First-principles data

We ran PBEsol ΔSCF on r²SCAN+rVV10 geometries on an O atom (bonded to N, and to Hf of the surface) of intact adsorbed N2O on fluorinated monoclinic HfO2(001), with 7.6 bridging F per nm² (coverage 0.95 per nm²) (remark: its lab check passed, but had no case like this; one of several forms of this termination; the surface is metastable, as it has a lower form) and found that its O 1s core ionization energy (relative to the vacuum level of the surface with no adsorbate, calibrated using one experimental peak) is 541.45 eV and its ΔBE(O 1s) vs. the substrate peak is 4.94 eV.
We ran HSE06 ΔSCF on r²SCAN+rVV10 geometries on a surface O atom (bonded to Si, and to Si of the adsorbate; 0.3 Å below the adsorbate-free surface's top heavy atom; one of 2 alike) beside the adsorbed product of the step O-H* + O-SiI3* → (O)2SiI2* + HI (earlier: SiI4 binds at O-H and loses I as HI) on a-SiO₂ with OH coverage of 4.1 nm⁻² (adsorbed at an areal density of 0.69/nm²) (remark: its lab check passed, but had no case like this; one small patch, and a learned potential made the glass; the surface is metastable, as it has a lower form; the product may have lower forms) and found that its O 1s core ionization energy (relative to the vacuum level of the surface with no adsorbate, calibrated using one experimental peak) is 538.25 eV and its ΔBE(O 1s) vs. the substrate peak is 0.08 eV.
When a surface O atom (bonded to 2 H and Zr; donating an H bond to O; 0.5 Å above the adsorbate-free surface's top heavy atom) beside reacted 2,2,6,6-tetramethyl-3,5-heptanedione (enol) (split into C11H19O2 (on Zr) and H (on O)) on hydroxylated monoclinic ZrO₂(1̄11) surface (4.5 bridging OH/nm²) (adsorbed at an areal density of 0.56/nm²) is calculated with r²SCAN ΔSCF on r²SCAN+rVV10 geometries (remark: its lab check passed, but had no case like this; other products may be lower), the O 1s core ionization energy (relative to the vacuum level of the surface with no adsorbate, calibrated using one experimental peak) is 538.56 eV, the ΔBE(O 1s) vs. the substrate peak is 3.90 eV, the initial-state component of the O 1s binding energy shift with respect to the substrate line is 2.02 eV and the screening component of the substrate-referenced oxygen 1s binding-energy shift is 1.88 eV.